| formula | space group | system | theory | result |
|---|---|---|---|---|
| GaN | P63mc | recoiling Ga atom, wurtzite structure, bonded to 4 N, 192-atom cell at 0 K, kicked about 3° off [0001], 3° from pointing at a bonded neighbour, on a line that passes 0.1 Å from the N atom 1.9 Å ahead, one trajectory after a recoil of 42.8 eV | r²SCAN molecular dynamics | recoil atom displacement after 651.46 fs 0.28 Å |
| cubic indium phosphide | F-43m | phosphorus recoil atom, bonded to 4 In, 144-atom cell at 0 K, kicked along [-0.08 -1 -0.75], 33° from pointing at a bonded neighbour, on a line that passes 0.7 Å from the P atom 4.1 Å ahead, one trajectory after a recoil of 15.7 eV | r²SCAN molecular dynamics | recoil atom displacement after 3.42 fs 0.34 Å; recoil atom displacement after 5.77 fs 0.56 Å; recoil atom displacement after 8.23 fs 0.78 Å; recoil atom displacement after 12.41 fs 1.10 Å; recoil atom displacement after 17.25 fs 1.40 Å; recoil atom displacement after 26.49 fs 1.93 Å |
| cubic aluminum antimonide | F-43m | aluminum recoil atom, bonded to 4 Sb, 144-atom cell at 0 K, kicked along [1 1 0.17], 28° from pointing at a bonded neighbour, on a line that passes 0.5 Å from the Al atom 4.3 Å ahead, one trajectory after a recoil of 15.7 eV | r²SCAN molecular dynamics | recoil atom displacement after 36 fs 2.57 Å; recoil atom displacement after 53.74 fs 3.65 Å; recoil atom displacement after 81.68 fs 4.36 Å; recoil atom displacement after 122.09 fs 5.45 Å; recoil atom displacement after 182.39 fs 5.64 Å; recoil atom displacement after 273.4 fs 5.69 Å |
| tungsten diselenide | - | selenium recoil atom, 2H polytype, bonded to 3 W, 150-atom cell at 0 K, at r2SCAN+rVV10's lattice, kicked about 3° off [10-10], 65° from pointing at a bonded neighbour, on a line that passes 1.5 Å from the W atom 3.9 Å ahead, one trajectory after a recoil of 51.4 eV | r²SCAN molecular dynamics | recoil atom displacement after 62.08 fs 4.64 Å; recoil atom displacement after 94.17 fs 5.69 Å; recoil atom displacement after 140.08 fs 6.47 Å; recoil atom displacement after 208.18 fs 6.96 Å; recoil atom displacement after 308.52 fs 6.60 Å; recoil atom displacement after 464.94 fs 6.65 Å |
| BN | F-43m | recoiling B atom, bonded to 4 N, 184-atom cell at 0 K, kicked along [-1 0.15 0.55], 46° from pointing at a bonded neighbour, on a line that passes 0.7 Å from the N atom 2.9 Å ahead, one trajectory after a recoil of 97.2 eV | r²SCAN molecular dynamics | recoil atom displacement after 2.17 fs 0.89 Å; recoil atom displacement after 3.01 fs 1.21 Å; recoil atom displacement after 4.45 fs 1.76 Å; recoil atom displacement after 7.01 fs 2.50 Å; recoil atom displacement after 10.07 fs 2.82 Å; recoil atom displacement after 15.35 fs 3.29 Å |
| ordered In0.5Ga0.5As | - | indium recoil atom, CuAu-ordered zinc blende structure, bonded to 4 As, 144-atom cell at 0 K, kicked along [1 0.68 -0.52], 62° from pointing at a bonded neighbour, on a line that passes 1.3 Å from the As atom 4.7 Å ahead, one trajectory after a recoil of 10.9 eV | r²SCAN molecular dynamics | recoil atom displacement after 75.52 fs 2.66 Å; recoil atom displacement after 116.37 fs 3.33 Å; recoil atom displacement after 168.87 fs 3.78 Å; recoil atom displacement after 251.37 fs 4.18 Å; recoil atom displacement after 371.37 fs 4.43 Å; recoil atom displacement after 558.87 fs 5.18 Å |
| cubic aluminum arsenide | F-43m | arsenic recoil atom, bonded to 4 Al, 144-atom cell at 0 K, kicked along [-0.2 -1 -0.57], 29° from pointing at a bonded neighbour, on a line that passes 1.2 Å from the Al atom 2.1 Å ahead, one trajectory after a recoil of 29.7 eV | r²SCAN molecular dynamics | recoil atom displacement after 59.87 fs 3.40 Å; recoil atom displacement after 88.84 fs 4.03 Å; recoil atom displacement after 135.83 fs 4.56 Å; recoil atom displacement after 201.09 fs 5.25 Å; recoil atom displacement after 303.67 fs 5.16 Å; recoil atom displacement after 452.09 fs 4.82 Å |